formula & symmetry & case & functional & result \\
\hline
NbW2Mo3C6 & P3m1 & +3% uniaxial strain along [11-20] & MACE-MPA-0 (machine-learned potential) & energy relative to the unstrained cell 13.01 meV/atom; uniaxial stress, positive in tension 13.11 GPa \\
Sc$_2$GaN$_3$ & P3m1, trigonal & in the unit cell of In$_2$GaN$_3$ & MACE-MPA-0 (machine-learned potential) & elastic constant C44 44.61 GPa; Poisson's ratio (Hill average) 0.274; longitudinal speed of sound in a polycrystal 6.473 km/s; transverse speed of sound in a polycrystal 3.612 km/s; elastic Debye temperature 489.1 K \\
Sc$_3$In$_2$N$_5$ & I4/mmm, tetragonal & (001)-plane biaxial strain: -3%, cell clamped out of plane & PET-OMat-S (machine-learned potential) & lowest optical phonon at the zone centre (negative if imaginary) 103.7 cm⁻¹ \\
Tb2Cr4Si5 & Ibam & - & DFT-PBE & volume 14.9 Å³/atom \\